First-principles data

1. HfSiC₂ [P6₃mc]: DFT-r2SCAN (remark: doubtful) ΔH_f -0.17 eV per atom
2. MoSTe, sheet, -2% uniaxial strain along a shortest lattice vector: PET-MAD-S 1.6 (machine-learned potential) elastic strain energy 3.550 meV atom⁻¹, in-plane uniaxial stress (+ tensile, − compressive) -1.788 N/m
3. Sn4S7Se [P3m1]: PET-OMat-S+D3(BJ) (machine-learned potential) ΔH_f -0.52 eV per atom
4. lithium metasilicate [Cmc2₁]: DFT-PBE directional harmonic mean hole mass ⟨1/m_h*⟩⁻¹ 2.453 m_0